Simulation summary

cubic AlGa₃P₄ (P4̄3m), H replacing P, an ordered alloy by r2SCAN => Bader charge on H for defect charge state q = +2 -0.74 e, Bader charge on H for defect charge state q = 0 -0.64 e, Bader charge on H for defect charge state q = -1 -0.57 e, Bader charge on H for defect charge state q = -2 -0.52 e
rhombohedral Bi₃SbTe₆ (R3̄m), interstitial H, an ordered alloy by r²SCAN+rVV10 => Bader charge on H for defect charge state q = +1 -0.09 e, Bader charge on H for defect charge state q = -1 -0.33 e